Relaxed structures from a DFT study of these cases:
- Ca on Ga's site with added H near the interface of Si3N4 on the polar faces of GaN
- Ca on Ga's site near the interface of Si3N4 on the polar faces of GaN

They can include metastable forms and reference structures, such as a clean host or a free molecule. Learned potentials proposed many of the starting structures, and made any amorphous part.

A periodic cell (CaGa74H22N146Si50), relaxed in r2SCAN:
293
Lattice="11.4786 0 0 -0.4415 11.4701 0 -0.2932 -0.2245 23.9293" pbc="T T T"
H 7.204 10.335 0.008
N 10.152 1.236 0.432
N 0.028 6.636 0.536
N 9.176 4.409 0.671
N 1.68 0.437 0.831
N 6.978 1.974 0.775
N 3.831 2.719 0.832
N 0.756 3.571 0.827
N 6.124 4.988 0.754
N 3.054 5.784 0.84
N 2.161 8.866 0.819
N 10.535 9.642 0.763
N 4.295 11.097 0.778
N 8.299 7.362 0.91
N 5.252 8.085 0.871
N 7.404 10.416 0.994
Ga 8.721 2.509 1.229
Ga 0.396 1.685 1.342
Ga 1.783 7.037 1.348
Ga 10.128 7.851 1.336
Ga 9.223 10.972 1.294
Ga 6.517 0.287 1.441
Ga 3.365 0.908 1.446
Ga 5.683 3.18 1.398
Ga 2.581 4.097 1.446
Ga 10.941 4.883 1.398
Ga 7.838 5.568 1.442
Ga 4.745 6.27 1.4
Ga 0.833 10.188 1.377
Ga 6.987 8.622 1.527
Ga 3.91 9.344 1.484
N 8.772 2.527 3.237
N 0.344 1.758 3.316
N 10.953 4.847 3.31
N 1.693 7.1 3.328
N 10.099 7.863 3.296
N 9.209 10.94 3.271
N 6.516 0.212 3.388
N 3.465 0.959 3.395
N 5.64 3.273 3.357
N 2.569 4.017 3.387
N 7.863 5.559 3.358
N 4.807 6.328 3.369
N 6.987 8.621 3.427
N 3.905 9.375 3.401
N 0.808 10.134 3.353
Ga 10.061 1.253 3.932
Ga 6.997 2.01 3.946
Ga 1.671 0.465 3.964
Ga 3.89 2.744 4.018
Ga 0.795 3.538 3.953
Ga 9.199 4.285 3.962
Ga 6.093 5.042 4.007
Ga 3.02 5.819 3.971
Ga -0.054 6.613 3.985
Ga 8.336 7.347 3.986
Ga 5.225 8.093 4.045
Ga 2.118 8.869 4.007
Ga 10.524 9.661 3.979
Ga 7.438 10.432 3.974
Ga 4.332 11.167 4.051
N 1.664 0.501 5.942
N 10.043 1.259 5.874
N 6.983 2.003 5.915
N 0.803 3.557 5.904
N 9.204 4.299 5.914
N 6.104 5.042 5.948
N 3.02 5.814 5.938
N -0.056 6.587 5.917
N 8.32 7.354 5.912
N 10.529 9.669 5.948
N 7.424 10.42 5.914
N 3.887 2.75 5.973
N 5.224 8.104 5.98
N 2.135 8.882 5.951
N 4.322 11.172 5.999
Ga 0.315 1.79 6.468
Ga 6.553 0.219 6.578
Ga 3.425 0.978 6.619
Ga 8.734 2.522 6.561
Ga 5.657 3.259 6.584
Ga 2.568 4.036 6.582
Ga 10.969 4.815 6.572
Ga 7.872 5.575 6.551
Ga 4.78 6.311 6.591
Ga 1.704 7.095 6.574
Ga 10.09 7.859 6.563
Ga 7.006 8.637 6.562
Ga 3.896 9.374 6.609
Ga 0.836 10.181 6.606
Ga 9.178 10.951 6.567
N 10.07 7.7 8.437
N 6.542 0.223 8.544
N 0.197 1.85 8.453
N 8.69 2.578 8.514
N 5.644 3.258 8.537
N 11.001 4.755 8.53
N 7.844 5.567 8.49
N 4.785 6.294 8.543
N 1.719 7.07 8.525
N 7.017 8.638 8.513
N 1.048 10.198 8.532
N 9.067 11.069 8.455
H 0.694 0.97 8.554
N 3.511 0.999 8.592
N 2.577 4.012 8.55
N 3.947 9.345 8.556
Ga 9.193 4.34 9.115
Ga -0.068 6.573 9.12
Ga 8.344 7.337 9.104
Ga 5.275 8.074 9.143
Ga 9.936 1.277 9.171
Ga 6.964 2.008 9.178
Ga 3.908 2.778 9.238
Ga 0.843 3.532 9.235
Ga 6.121 5.024 9.153
Ga 3.018 5.798 9.195
Ga 2.195 8.806 9.216
Ga 7.44 10.425 9.168
Ga 4.396 11.126 9.168
Ca 10.531 9.677 9.403
Ga 2.133 0.142 9.537
N 9.208 4.355 11.046
N 8.381 7.405 11.039
N 10.069 1.247 11.116
N 6.156 5.002 11.107
N 3.013 5.808 11.145
N -0.056 6.664 11.059
N 5.266 8.054 11.084
N 4.291 11.103 11.121
N 7.001 1.972 11.151
N 3.915 2.771 11.196
N 0.839 3.527 11.222
N 2.148 8.851 11.199
N 7.467 10.407 11.161
N 1.787 0.417 11.374
Ga 10.968 4.885 11.644
Ga 6.511 0.16 11.719
Ga 8.784 2.577 11.694
Ga 7.889 5.644 11.714
Ga 4.808 6.26 11.709
Ga 7.025 8.6 11.712
N 10.579 9.797 11.712
Ga 0.351 1.716 11.832
Ga 5.695 3.241 11.788
Ga 1.681 7.059 11.823
Ga 10.109 7.925 11.828
Ga 3.946 9.28 11.763
Ga 3.565 0.997 11.942
Ga 2.61 4.064 11.932
Ga 9.145 11.024 11.982
Ga 0.935 10.08 12.179
H 0.219 1.516 13.369
H 3.845 1.157 13.517
N 6.12 -0.005 13.55
N 8.956 2.933 13.552
N 10.814 5.168 13.586
N 8.076 5.745 13.637
N 5.013 6.096 13.606
N 7.001 8.261 13.603
N 9.999 7.746 13.7
N 2.955 4.264 13.807
N 1.412 7.121 13.754
N 4.078 8.665 13.758
N 5.593 3.141 13.871
N 9.025 0.002 13.976
H -0.004 4.486 13.989
N 1.638 9.807 14.032
H 6.561 3.393 14.105
Si 9.161 4.553 14.079
H 4.274 9.602 14.145
Si 8.4 7.38 14.18
Si 5.51 7.599 14.203
Si -0.199 6.795 14.298
Si 4.564 4.643 14.361
H 0.463 2.632 14.472
Si 2.412 8.308 14.513
H 9.327 10.966 14.512
Si 5.59 1.324 14.576
Si 6.959 11.175 14.642
Si 8.831 1.714 14.732
N 0.563 3.376 15.167
N 7.247 1.375 15.296
Si 2.184 3.89 15.278
Si 0.916 10.579 15.298
N 1.526 0.791 15.517
N 9.217 4.312 15.748
N 10.685 10.622 15.697
N 4.659 0.437 15.912
N 10.101 1.822 15.923
N 3.38 2.721 15.851
N 5.7 7.633 15.916
N 8.467 7.828 15.883
N 6.592 10.159 15.938
N -0.372 6.759 16.042
N 4.715 4.82 16.092
Si 10.624 3.444 16.184
N 2.814 8.014 16.197
Si -0.1 0.787 16.294
Si 3.028 1.161 16.289
H 9.045 5.097 16.361
N 1.96 5.236 16.409
Si 7.043 8.572 16.455
Si 9.814 7.562 16.912
Si 4.389 7.909 16.919
N 1.3 10.016 16.935
Si 5.274 10.848 16.93
Si 4.547 3.327 16.987
H 6.426 2.042 17.066
Si 3.457 5.38 17.211
Si 0.511 5.727 17.176
Si -0.358 10.182 17.322
N 4.257 9.559 17.545
N 11.08 4.188 17.627
Si 2.522 9.146 17.627
N 5.702 2.344 17.724
H 6.819 6.032 17.842
N 2.595 1.339 17.933
N -0.143 0.303 18.017
N 10.308 8.896 17.954
N 9.406 6.415 18.104
N 4.079 6.678 18.116
N 6.859 0.105 18.181
N 3.504 3.986 18.202
N 7.087 8.753 18.165
H 2.05 0.598 18.347
N 0.615 6.727 18.608
H 8.74 2.122 18.659
Si 7.931 5.976 18.803
Si 2.674 2.718 18.939
Si 7.375 10.345 18.89
N 9.639 2.188 19.129
Si 10.062 3.868 19.061
Si 5.918 1.259 19.157
N 8.355 4.408 19.34
Si 10.361 0.67 19.428
Si 10.573 6.494 19.387
N 2.118 8.829 19.355
N 8.982 10.654 19.512
Si 6.504 8.111 19.731
Si 10.113 9.279 19.656
Si 4.284 6.259 19.838
N 4.977 -0.081 19.954
N 1.299 3.013 19.965
Si 1.614 7.25 19.96
N 3.814 2.286 20.123
N 10.929 4.958 20.085
N 5.434 4.885 20.169
N 2.574 5.842 20.284
N 7.501 6.846 20.254
N 9.905 7.755 20.329
N 4.898 7.908 20.287
N 6.639 9.741 20.326
N 6.402 2.456 20.375
Si 7.116 4.021 20.438
N 2.143 0.305 20.51
Si 1.128 4.638 20.617
N -0.025 9.874 20.609
Si 1.721 10.05 20.594
Si 3.776 0.727 20.797
Si 4.898 3.352 20.757
Si 4.782 9.724 20.812
N 10.99 0.923 21.139
Si 1.13 1.584 21.055
H -0.384 10.691 21.12
Si 8.696 7.361 21.476
H 0.173 8.225 21.527
N 0.711 7.358 21.57
N 3.139 9.867 21.686
Si 7.263 10.086 21.922
N 8.361 0.279 22.14
N 7.361 4.294 22.172
N 0.776 4.823 22.323
N 8.209 8.738 22.322
N 4.513 3.632 22.41
N 9.547 6.017 22.361
N 5.531 10.142 22.41
H 7.559 0.82 22.484
N 4.077 0.934 22.471
Si 9.8 1.254 22.497
N 1.672 2.293 22.535
N 10.118 3.029 22.51
H 5.494 6.118 22.551
Si -0.162 6.231 22.65
Si 8.966 4.391 22.829
Si 5.782 4.722 22.935
Si 3.425 2.401 23.042
Si 0.377 3.346 23.037
Si 4.05 10.825 22.962
H 1.928 8.645 23.727
H 10.176 9.398 23.671
H 7.957 7.293 23.828
H 4.986 7.914 23.78

A periodic cell (CaGa74H22N146Si50), relaxed in r2SCAN:
293
Lattice="11.4786 0 0 -0.4415 11.4701 0 -0.2932 -0.2245 23.9293" pbc="T T T"
H 7.215 10.325 0.013
N 10.155 1.234 0.436
N 0.028 6.629 0.539
N 9.179 4.404 0.68
N 1.681 0.432 0.84
N 6.987 1.97 0.783
N 3.834 2.716 0.836
N 0.758 3.568 0.831
N 6.127 4.982 0.759
N 3.057 5.774 0.845
N 2.163 8.859 0.82
N 10.533 9.638 0.771
N 4.298 11.095 0.778
N 8.298 7.355 0.913
N 5.258 8.078 0.873
N 7.408 10.412 1
Ga 8.73 2.503 1.244
Ga 0.397 1.683 1.345
Ga 1.784 7.027 1.345
Ga 10.128 7.84 1.332
Ga 9.223 10.975 1.301
Ga 6.522 0.282 1.443
Ga 3.371 0.904 1.444
Ga 5.688 3.175 1.402
Ga 10.945 4.873 1.411
Ga 7.841 5.56 1.449
Ga 4.748 6.263 1.403
Ga 0.834 10.182 1.376
Ga 2.579 4.089 1.457
Ga 6.992 8.618 1.533
Ga 3.916 9.339 1.477
N 0.348 1.751 3.316
N 8.786 2.511 3.258
N 10.961 4.831 3.327
N 1.693 7.085 3.325
N 10.1 7.845 3.293
N 9.209 10.944 3.28
N 6.522 0.206 3.391
N 3.474 0.955 3.393
N 5.65 3.265 3.361
N 2.565 4.006 3.399
N 7.868 5.549 3.365
N 4.81 6.319 3.373
N 6.994 8.616 3.434
N 3.913 9.367 3.395
N 0.807 10.123 3.358
Ga 1.677 0.469 3.95
Ga 10.084 1.246 3.972
Ga 7.007 2.001 3.956
Ga 3.899 2.742 4.016
Ga 0.797 3.513 3.99
Ga 9.204 4.273 3.975
Ga 6.098 5.034 4.012
Ga 3.022 5.809 3.976
Ga -0.051 6.599 3.991
Ga 8.338 7.335 3.991
Ga 5.231 8.084 4.044
Ga 2.129 8.851 3.983
Ga 10.509 9.646 3.953
Ga 7.441 10.429 3.985
Ga 4.337 11.161 4.047
N 1.686 0.478 5.922
N 10.089 1.245 5.925
N 7.002 1.991 5.927
N 0.809 3.51 5.947
N 9.21 4.286 5.925
N 3.022 5.809 5.942
N -0.053 6.571 5.925
N 8.32 7.342 5.919
N 2.142 8.864 5.932
N 10.492 9.642 5.928
N 7.426 10.416 5.926
N 3.901 2.756 5.968
N 6.109 5.036 5.952
N 5.231 8.093 5.979
N 4.329 11.163 5.996
Ga 0.79 10.146 6.441
Ga 6.552 0.213 6.598
Ga 3.446 0.99 6.602
Ga 0.368 1.734 6.61
Ga 8.758 2.505 6.583
Ga 5.674 3.253 6.588
Ga 2.572 4.03 6.595
Ga 10.977 4.79 6.583
Ga 7.877 5.562 6.562
Ga 4.784 6.302 6.597
Ga 1.706 7.084 6.58
Ga 10.084 7.832 6.571
Ga 7.01 8.63 6.57
Ga 3.909 9.361 6.596
Ga 9.171 10.945 6.594
H 2.132 10.543 8.08
N 1.215 10.261 8.418
N 8.739 2.546 8.532
N 5.667 3.254 8.538
N 10.997 4.76 8.537
N 7.855 5.569 8.498
N 4.786 6.298 8.547
N 1.715 7.076 8.532
N 10.085 7.735 8.454
N 7.018 8.64 8.516
N 9.096 11.041 8.489
N 6.521 0.214 8.559
N 3.465 1.004 8.576
N 0.374 1.73 8.595
N 2.575 4.02 8.556
N 3.936 9.353 8.552
Ga 9.194 4.327 9.126
Ga -0.073 6.568 9.131
Ga 8.352 7.349 9.114
Ga 5.278 8.083 9.145
Ga 10.038 1.259 9.191
Ga 6.99 1.994 9.184
Ga 3.917 2.78 9.219
Ga 0.828 3.52 9.245
Ga 6.127 5.026 9.159
Ga 3.019 5.791 9.203
Ga 7.442 10.429 9.184
Ga 4.333 11.158 9.193
Ga 1.738 0.582 9.345
Ga 2.239 8.764 9.277
Ca 10.675 9.716 9.338
N 8.366 7.405 11.043
N 10.057 1.257 11.141
N 9.197 4.359 11.055
N 6.143 5.002 11.111
N 3.004 5.817 11.15
N -0.065 6.668 11.064
N 5.252 8.061 11.085
N 4.278 11.107 11.126
N 6.99 1.976 11.155
N 3.899 2.774 11.176
N 0.826 3.544 11.242
N 2.135 8.852 11.209
N 7.445 10.413 11.169
N 1.717 0.45 11.291
N 10.567 9.801 11.647
Ga 6.488 0.168 11.724
Ga 8.771 2.58 11.7
Ga 10.956 4.892 11.655
Ga 7.877 5.646 11.719
Ga 4.8 6.264 11.711
Ga 7.013 8.606 11.713
Ga 5.674 3.235 11.781
Ga 1.667 7.057 11.838
Ga 10.097 7.938 11.81
Ga 3.94 9.296 11.773
Ga 3.5 0.985 11.879
Ga 0.331 1.733 11.868
Ga 2.601 4.064 11.931
Ga 9.133 11.025 11.96
Ga 0.923 10.127 12.128
H 0.2 1.53 13.403
H 3.756 1.132 13.459
N 6.103 0.006 13.557
N 8.941 2.944 13.559
N 10.799 5.183 13.594
N 8.066 5.757 13.642
N 5.005 6.104 13.608
N 6.989 8.271 13.604
N 9.989 7.767 13.689
N 2.947 4.274 13.807
N 1.4 7.131 13.76
N 4.066 8.678 13.758
N 5.577 3.14 13.869
N 9.014 0.007 13.973
H -0.015 4.505 13.998
N 1.616 9.824 14.009
H 6.548 3.39 14.093
Si 9.148 4.564 14.087
H 4.266 9.614 14.145
Si 8.392 7.393 14.177
Si 5.5 7.607 14.204
Si -0.214 6.811 14.296
Si 4.555 4.649 14.362
H 0.45 2.647 14.47
Si 2.396 8.328 14.507
H 9.316 10.971 14.508
Si 5.592 1.335 14.587
Si 6.95 11.181 14.641
Si 8.825 1.719 14.732
N 0.554 3.388 15.169
N 7.242 1.381 15.302
Si 2.176 3.899 15.277
Si 0.903 10.592 15.285
N 1.517 0.801 15.52
N 10.674 10.633 15.694
N 9.206 4.322 15.755
N 4.651 0.448 15.913
N 10.092 1.832 15.926
N 3.371 2.73 15.853
N 5.691 7.641 15.916
N 8.459 7.838 15.881
N 6.583 10.166 15.938
N -0.382 6.771 16.041
N 4.709 4.827 16.093
Si 10.615 3.454 16.186
N 2.805 8.029 16.192
Si -0.108 0.796 16.294
Si 3.019 1.17 16.289
H 9.039 5.109 16.368
N 1.954 5.245 16.41
Si 7.035 8.579 16.454
Si 9.805 7.571 16.913
Si 4.378 7.918 16.917
N 1.289 10.022 16.924
Si 5.267 10.856 16.93
Si 4.54 3.334 16.987
H 6.422 2.051 17.07
Si 3.45 5.386 17.211
Si 0.504 5.737 17.174
Si -0.366 10.189 17.316
N 4.248 9.568 17.545
N 11.074 4.197 17.628
Si 2.512 9.157 17.622
N 5.696 2.352 17.727
H 6.812 6.037 17.845
N 2.59 1.345 17.935
N -0.149 0.308 18.017
N 10.301 8.904 17.954
N 9.398 6.423 18.105
N 4.069 6.687 18.114
N 6.854 0.112 18.182
N 3.498 3.993 18.204
N 7.081 8.759 18.165
H 2.043 0.604 18.347
N 0.608 6.735 18.607
H 8.738 2.128 18.659
Si 7.925 5.981 18.804
Si 2.669 2.724 18.941
Si 7.37 10.351 18.89
N 9.636 2.194 19.134
Si 10.058 3.875 19.063
Si 5.914 1.265 19.158
N 8.352 4.414 19.342
Si 10.357 0.675 19.429
Si 10.567 6.5 19.387
N 2.11 8.837 19.353
N 8.977 10.66 19.515
Si 6.5 8.116 19.73
Si 10.109 9.286 19.657
Si 4.279 6.266 19.836
N 4.975 -0.075 19.957
N 1.295 3.018 19.968
Si 1.608 7.257 19.958
N 3.809 2.293 20.126
N 10.925 4.965 20.088
N 5.43 4.891 20.172
N 2.568 5.849 20.284
N 7.497 6.851 20.257
N 9.9 7.761 20.331
N 4.894 7.913 20.286
N 6.637 9.746 20.326
N 6.398 2.462 20.376
Si 7.113 4.026 20.441
N 2.14 0.31 20.513
Si 1.124 4.643 20.618
N -0.029 9.88 20.61
Si 1.717 10.055 20.594
Si 3.773 0.733 20.799
Si 4.894 3.359 20.759
Si 4.779 9.728 20.811
N 10.987 0.927 21.141
Si 1.128 1.589 21.057
H -0.388 10.695 21.123
Si 8.692 7.365 21.478
H 0.168 8.227 21.532
N 0.706 7.362 21.573
N 3.136 9.87 21.687
Si 7.26 10.089 21.922
N 8.36 0.281 22.145
N 7.361 4.295 22.176
N 0.774 4.824 22.325
N 8.204 8.741 22.326
N 4.512 3.635 22.414
N 9.544 6.019 22.366
N 5.529 10.144 22.411
H 7.559 0.82 22.497
N 4.075 0.936 22.474
Si 9.799 1.256 22.499
N 1.672 2.295 22.539
N 10.118 3.03 22.516
H 5.495 6.119 22.56
Si -0.165 6.231 22.651
Si 8.966 4.391 22.835
Si 5.783 4.721 22.94
Si 3.425 2.404 23.045
Si 0.377 3.348 23.04
Si 4.05 10.826 22.96
H 1.927 8.639 23.727
H 10.169 9.399 23.678
H 7.951 7.28 23.831
H 4.998 7.904 23.783

A periodic cell (CaGa74H22N146Si50), relaxed in r2SCAN:
293
Lattice="11.4786 0 0 -0.4415 11.4701 0 -0.2932 -0.2245 23.9293" pbc="T T T"
H 7.242 10.326 0.015
N 10.162 1.231 0.439
N 0.035 6.627 0.539
N 9.185 4.402 0.679
N 1.69 0.43 0.825
N 6.992 1.969 0.783
N 3.84 2.714 0.835
N 0.765 3.565 0.83
N 6.132 4.981 0.758
N 3.062 5.774 0.846
N 2.171 8.856 0.814
N 10.541 9.635 0.771
N 4.304 11.092 0.778
N 8.307 7.352 0.913
N 5.262 8.076 0.871
N 7.419 10.41 1.005
Ga 8.736 2.502 1.239
Ga 0.409 1.679 1.343
Ga 1.791 7.028 1.348
Ga 10.137 7.838 1.334
Ga 9.236 10.971 1.307
Ga 6.526 0.28 1.437
Ga 3.374 0.902 1.446
Ga 5.692 3.173 1.402
Ga 10.953 4.872 1.41
Ga 7.846 5.559 1.448
Ga 4.753 6.262 1.403
Ga 0.846 10.181 1.369
Ga 2.586 4.088 1.457
Ga 6.996 8.613 1.527
Ga 3.92 9.336 1.478
N 0.364 1.747 3.314
N 8.792 2.514 3.255
N 10.97 4.829 3.326
N 1.701 7.089 3.328
N 10.11 7.844 3.295
N 0.823 10.123 3.344
N 9.224 10.938 3.292
N 6.526 0.206 3.388
N 3.476 0.952 3.392
N 5.656 3.263 3.362
N 2.574 4.006 3.399
N 7.874 5.549 3.365
N 4.816 6.318 3.373
N 6.997 8.611 3.43
N 3.916 9.365 3.395
Ga 1.684 0.455 3.97
Ga 10.097 1.256 3.953
Ga 7.013 2.001 3.952
Ga 3.903 2.737 4.02
Ga 0.808 3.512 3.989
Ga 9.214 4.277 3.97
Ga 6.103 5.033 4.011
Ga 3.028 5.81 3.976
Ga -0.04 6.597 3.993
Ga 8.346 7.337 3.989
Ga 5.231 8.084 4.046
Ga 2.131 8.857 4.003
Ga 10.545 9.637 3.956
Ga 7.44 10.423 3.964
Ga 4.338 11.158 4.043
N 1.693 0.473 5.932
N 10.099 1.25 5.914
N 7.013 1.99 5.929
N 0.816 3.511 5.946
N 9.221 4.292 5.922
N 3.027 5.808 5.94
N -0.044 6.569 5.926
N 8.329 7.344 5.918
N 2.149 8.866 5.941
N 10.552 9.631 5.933
N 7.434 10.412 5.914
N 3.908 2.749 5.969
N 6.115 5.034 5.951
N 5.233 8.097 5.981
N 4.333 11.16 5.988
Ga 9.225 10.909 6.432
Ga 6.54 0.209 6.577
Ga 3.444 0.976 6.616
Ga 0.388 1.733 6.608
Ga 8.769 2.522 6.566
Ga 5.674 3.251 6.588
Ga 2.583 4.03 6.594
Ga 10.992 4.793 6.588
Ga 7.88 5.563 6.555
Ga 4.786 6.303 6.594
Ga 1.716 7.09 6.588
Ga 10.101 7.829 6.572
Ga 7.01 8.624 6.561
Ga 3.899 9.367 6.612
Ga 0.86 10.16 6.613
H 8.656 0.411 8.059
N 8.909 11.211 8.386
N 8.75 2.543 8.535
N 5.667 3.25 8.539
N 11.007 4.767 8.542
N 7.85 5.556 8.493
N 4.787 6.291 8.543
N 1.719 7.099 8.532
N 10.065 7.738 8.456
N 7.007 8.617 8.516
N 0.981 10.206 8.52
N 6.514 0.214 8.558
N 3.468 1.011 8.57
N 0.411 1.73 8.593
N 2.588 4.034 8.555
N 3.929 9.355 8.552
Ga 9.204 4.341 9.125
Ga -0.06 6.597 9.128
Ga 8.344 7.321 9.117
Ga 5.239 8.072 9.146
Ga 10.127 1.376 9.249
Ga 6.978 2.005 9.2
Ga 3.907 2.775 9.221
Ga 0.856 3.526 9.244
Ga 6.12 5.022 9.16
Ga 3.01 5.818 9.2
Ga 2.15 8.879 9.218
Ga 7.31 10.363 9.244
Ga 4.292 11.153 9.173
Ga 1.756 0.447 9.282
Ca 10.434 9.776 9.335
N 8.371 7.4 11.044
N 9.205 4.353 11.053
N 6.15 5 11.111
N 3.008 5.819 11.149
N -0.061 6.666 11.063
N 5.258 8.057 11.084
N 4.29 11.104 11.114
N 10.075 1.249 11.159
N 7 1.972 11.163
N 3.908 2.778 11.178
N 0.835 3.542 11.24
N 2.143 8.859 11.192
N 7.457 10.401 11.183
N 1.741 0.446 11.28
N 10.567 9.801 11.647
Ga 6.484 0.166 11.728
Ga 8.777 2.581 11.71
Ga 10.969 4.891 11.653
Ga 7.883 5.639 11.722
Ga 4.801 6.261 11.712
Ga 7.012 8.584 11.728
Ga 5.678 3.237 11.788
Ga 1.676 7.075 11.821
Ga 10.111 7.934 11.811
Ga 3.933 9.289 11.755
Ga 3.51 0.983 11.863
Ga 0.377 1.724 11.868
Ga 2.608 4.071 11.93
Ga 9.146 11.021 12.004
Ga 0.937 10.128 12.097
H 0.216 1.528 13.402
H 3.834 1.147 13.455
N 6.109 -0.013 13.554
N 8.946 2.941 13.562
N 10.805 5.18 13.592
N 8.072 5.753 13.642
N 5.012 6.099 13.608
N 6.993 8.265 13.611
N 9.993 7.764 13.689
N 2.951 4.27 13.807
N 1.406 7.13 13.753
N 4.07 8.672 13.754
N 5.582 3.139 13.866
N 9.019 0.002 13.979
H -0.009 4.502 13.998
N 1.62 9.823 14.005
H 6.552 3.385 14.101
Si 9.156 4.563 14.088
H 4.271 9.611 14.135
Si 8.398 7.388 14.179
Si 5.499 7.603 14.206
Si -0.205 6.81 14.293
Si 4.559 4.645 14.361
H 0.451 2.643 14.469
Si 2.398 8.328 14.501
H 9.319 10.972 14.526
Si 5.567 1.321 14.567
Si 6.949 11.179 14.645
Si 8.819 1.721 14.739
N 0.556 3.384 15.168
N 7.233 1.377 15.292
Si 2.179 3.894 15.276
Si 0.905 10.588 15.279
N 1.517 0.798 15.518
N 10.674 10.63 15.692
N 9.21 4.318 15.756
N 4.648 0.437 15.91
N 10.091 1.828 15.928
N 3.374 2.723 15.851
N 5.694 7.637 15.918
N 8.464 7.833 15.883
N 6.587 10.162 15.94
N -0.377 6.766 16.04
N 4.714 4.82 16.093
Si 10.618 3.449 16.187
N 2.808 8.025 16.19
Si -0.107 0.793 16.294
Si 3.019 1.163 16.289
H 9.041 5.104 16.37
N 1.958 5.24 16.409
Si 7.038 8.574 16.456
Si 9.81 7.567 16.913
Si 4.379 7.914 16.917
N 1.292 10.021 16.921
Si 5.267 10.851 16.93
Si 4.543 3.327 16.985
H 6.419 2.04 17.063
Si 3.455 5.381 17.21
Si 0.508 5.734 17.173
Si -0.363 10.185 17.314
N 4.251 9.563 17.547
N 11.078 4.193 17.629
Si 2.514 9.153 17.619
N 5.697 2.344 17.724
H 6.816 6.033 17.845
N 2.593 1.34 17.935
N -0.146 0.305 18.016
N 10.306 8.901 17.953
N 9.403 6.419 18.104
N 4.072 6.682 18.113
N 6.858 0.107 18.18
N 3.502 3.987 18.203
N 7.086 8.754 18.165
H 2.042 0.6 18.344
N 0.612 6.73 18.607
H 8.743 2.125 18.658
Si 7.93 5.978 18.805
Si 2.673 2.719 18.94
Si 7.374 10.347 18.889
N 9.64 2.191 19.133
Si 10.062 3.871 19.063
Si 5.918 1.261 19.156
N 8.356 4.411 19.342
Si 10.361 0.671 19.429
Si 10.571 6.497 19.387
N 2.113 8.834 19.351
N 8.981 10.657 19.514
Si 6.504 8.112 19.73
Si 10.113 9.282 19.656
Si 4.282 6.262 19.835
N 4.979 -0.078 19.956
N 1.298 3.015 19.967
Si 1.612 7.254 19.956
N 3.812 2.289 20.126
N 10.929 4.961 20.088
N 5.434 4.888 20.171
N 2.572 5.845 20.283
N 7.501 6.848 20.257
N 9.905 7.758 20.33
N 4.898 7.91 20.285
N 6.641 9.742 20.326
N 6.402 2.459 20.374
Si 7.117 4.022 20.441
N 2.144 0.306 20.513
Si 1.129 4.64 20.617
N -0.025 9.876 20.609
Si 1.721 10.051 20.593
Si 3.777 0.73 20.798
Si 4.898 3.355 20.758
Si 4.783 9.725 20.811
N 10.991 0.924 21.141
Si 1.132 1.586 21.056
H -0.384 10.691 21.123
Si 8.697 7.362 21.477
H 0.172 8.224 21.53
N 0.711 7.359 21.572
N 3.14 9.866 21.686
Si 7.263 10.086 21.922
N 8.365 0.278 22.146
N 7.366 4.291 22.176
N 0.779 4.822 22.325
N 8.209 8.738 22.326
N 4.518 3.631 22.414
N 9.549 6.017 22.366
N 5.533 10.14 22.411
H 7.562 0.82 22.491
N 4.08 0.933 22.474
Si 9.804 1.252 22.499
N 1.678 2.293 22.537
N 10.123 3.027 22.517
H 5.499 6.115 22.558
Si -0.159 6.229 22.651
Si 8.972 4.388 22.834
Si 5.788 4.718 22.939
Si 3.43 2.4 23.044
Si 0.383 3.345 23.04
Si 4.053 10.822 22.96
H 1.938 8.631 23.721
H 10.172 9.396 23.679
H 7.963 7.278 23.831
H 4.999 7.903 23.78
